Computed values

| formula | space group | theory | shear modulus [GPa] | Young's modulus [GPa] |
|---|---|---|---|---|
| CuP₁₅ | P1̄ | r2SCAN | 15 | 37 |